First-principles data

Nb2Mo3N5 (space group P-6m2), neutral Mo vacancy (site 2 of 2), 40-atom cell
functional: SG4
density of states within about 0.4 eV of the Fermi level: 0.419 states/eV per atom

LuSn2, (001) film, about 8 Å thick
functional: LDA+U
work function: 4.20 eV

PbFCl-type calcium hydride chloride (space group P4/nmm, #129), neutral vacancy on the Ca sublattice, cell size N_atoms = 48
functional: DD-r2SCANH
remark: doubtful: the run may have ended in a false, metastable or unconverged electronic or spin state
theoretical widest gap near the Fermi level: 4.066 eV
theoretical gap between filled and empty levels: 0.000 eV
largest spin moment on one atom: 0.291 μB

HfSn3O8 (space group Cm), neutral O interstitial, 36-atom cell
functional: HSE06
theoretical widest gap near the Fermi level: 4.024 eV
theoretical gap between filled and empty levels: 4.024 eV

Ti3Si4C7 (space group R3m, #160), substitutional Al on the Si site (site 4 of 4), 25% Al substitution
functional: r2SCAN
lattice constant a: 3.182 Å
lattice constant c: 56.43 Å
mean distance from the doped site to its 4 nearest neighbours: 2.016 Å
change in volume per atom: 2.557 %

VCrTlI6 (space group P312, #149)
functional: r2SCAN
hole mass (harmonic mean over directions): 2.029 m_e
largest spin moment on one atom: 3.033 μB

ordered In0.4Ga0.6P0.8As0.2 (space group Cm, #8), neutral vacancy on the P sublattice (next to 2 Ga and 2 In), 30-atom cell, chemical potentials of the pure elements
functional: PBEsol
formation energy: 2.78 eV

Pt2Ta5Ti (space group P-4m2, #115)
functional: PBEsol
density of states within about 0.4 eV of the Fermi level: 0.810 states/eV per atom
shear modulus (Hill average): 112.8 GPa
Young's modulus (Hill average): 291.7 GPa
elastic constant C11: 461.4 GPa
elastic constant C12: 125.5 GPa
elastic constant C13: 123.4 GPa

PbFrF3 (space group R3c, #161), substitutional Sn on the Pb site, site fraction 1/6
functional: HSE06
substitution energy: 0.32 eV

SnY2N (space group R-3m, #166)
functional: MACE-MPA-0 (machine-learned potential)
elastic constant C44: 43.98 GPa
Poisson's ratio (Hill average): 0.249
longitudinal speed of sound in a polycrystal: 4.691 km/s
transverse speed of sound in a polycrystal: 2.711 km/s
elastic Debye temperature: 324.7 K

InAl5As6 (space group P1), neutral O interstitial, 36-atom cell
functional: r2SCAN+D3(BJ)
theoretical widest gap near the Fermi level: 1.848 eV
theoretical gap between filled and empty levels: 1.848 eV

Nb14TaSb (space group P4/mmm, #123), neutral vacancy on the Nb sublattice (site 5 of 5), 32-atom cell, chemical potentials of the pure elements
functional: r2SCAN
formation energy: 2.68 eV

MoCa3O6 (space group R-3, #148)
functional: HSE06
lattice constant a: 9.352 Å
lattice constant c: 10.97 Å
density: 3.744 g/cm³
mean distance to the nearest neighbour: 2.032 Å
mean distance from Mo to its 6 nearest neighbours: 1.915 Å

Hf2AsP (space group P63/mmc), (11-20) surface, 9.2 Å film
functional: WC
remark: doubtful: it includes the strain energy of another functional's geometry
surface energy: 1.93 J/m²

NiYGe2(100) (space group Cmcm, #63), 4.0 Å thick layer
functional: PBEsol
surface energy: 1.35 J/m²

FeMoV2 (space group P4/mmm, #123), neutral antisite vanadium on the Fe sublattice, cell size N_atoms = 32
functional: HSE12
density of states within about 0.4 eV of the Fermi level: 0.321 states/eV per atom

MoSmO4 (space group I41/amd, #141)
functional: r2SCAN
density of states within about 0.4 eV of the Fermi level: 0.729 states/eV per atom
spin polarisation near the Fermi level: 90.98 %
largest spin moment on one atom: 5.234 μB

HgZnTe2 (space group Pna21), (100) surface, 7.7 Å film
functional: HSE06
mean distance to the nearest neighbour: 2.643 Å
distance between the film's outermost nuclei: 5.758 Å
shortest distance between two atoms: 2.551 Å

ZrTi2CrN4(11-20) (space group R3m, #160), 6.1 Å thick layer
functional: r2SCAN
theoretical band gap: 0.00 eV

Ta5Hf2C7 (space group R-3m, #166)
functional: r2SCAN+rVV10
density of states within about 0.4 eV of the Fermi level: 0.268 states/eV per atom

HCoOCl (space group P63mc, #186)
functional: r2SCAN
theoretical widest gap near the Fermi level: 1.749 eV
theoretical gap between filled and empty levels: 1.749 eV

dilithium peroxide (space group P42/mnm, #136), substitutional Mg on the Li site, site fraction 1/16
functional: HSE06
substitution energy: -0.79 eV

Sn5Ge4Si3 (space group Cm, #8), substitutional Tl on the Sn site (next to 1 Ge and 3 Sn), site fraction 1/15
functional: r2SCAN
density of states within about 0.4 eV of the Fermi level: 0.143 states/eV per atom

Sr2CuO2Br (space group R-3m), (11-20) surface, 4.0 Å film
functional: SG4
theoretical smallest direct gap: 1.570 eV

BiRh2Ba3O9 (space group P-3m1, #164), neutral interstitial O, cell size N_atoms = 30
functional: HSE06
remark: doubtful: the moment doesn't fit the electron count, so bands are partly filled on this k-mesh
theoretical gap between filled and empty levels: 0.000 eV
net spin moment of the cell: 5.5 μB
largest spin moment on one atom: 0.851 μB

TaWMo (space group I4mm), (110) surface, 13.5 Å film
functional: HISS+SOC
theoretical band gap: 0.00 eV

SrPtAuAl5 (space group Imm2), (100) surface, 10.3 Å film
functional: PBEsol
density of states within about 0.2 eV of the Fermi level: 0.427 states/eV per atom

Mo3Nb2Ti(110) (space group P4/mmm, #123), 4.5 Å thick layer
functional: HSE06
remark: doubtful: it includes the strain energy of another functional's geometry
surface energy: 2.71 J/m²

RuTiO4(001) (space group P21/c, #14), 7.3 Å thick layer
functional: r2SCAN
density of states within about 0.2 eV of the Fermi level: 0.417 states/eV per atom

Al7P6As (space group R3m), neutral P vacancy (site 5 of 6), 56-atom cell, from the pure elements
functional: LAK
remark: doubtful: it includes the strain energy of another functional's geometry
formation energy: 4.79 eV

ordered Cd0.125Hg0.375Mg0.5S0.25Se0.75 (space group Cm, #8)
functional: r2SCAN
hole mass (harmonic mean over directions): 0.273 m_e
energy of mixing from Cd2Mg2SSe3 and Hg2Mg2SSe3 in the P3m1 structure: -2.847 meV/atom

Hf2Mn3Fe (space group P63/mmc)
functional: PBEsol
density of states within about 0.4 eV of the Fermi level: 1.147 states/eV per atom
spin polarisation near the Fermi level: 4.41 %
shear modulus (Hill average): 66.22 GPa
Young's modulus (Hill average): 176.5 GPa
elastic constant C11: 224.0 GPa
elastic constant C12: 111.2 GPa